DFT results

crystal, case, theory, remark, "core-level Pt 4f7/2 binding energy (from the Fermi level, calibrated to one measured line) [eV]", core-level Pt 4f7/2 binding-energy shift (relative to the substrate's own line) [eV]
"Pt(111), with a quarter layer of O in fcc hollows (2×2)", "surface Pt atom (bonded to 9 Pt, and to C of the adsorbate; 1.1 Å below the adsorbate-free surface's top heavy atom) beside the adsorbed product of the step Ru(dmbd)(CO)3 → Ru(dmbd)(CO)2* + CO* (dmbd = 2,3-dimethylbutadiene), coverage 0.94 per nm²", RPBE ΔSCF on r2SCAN+rVV10 geometries, "its lab check passed, but had no case like this; the program warned about the relaxation's electronic state; the product may have lower forms", 72.22, 1.16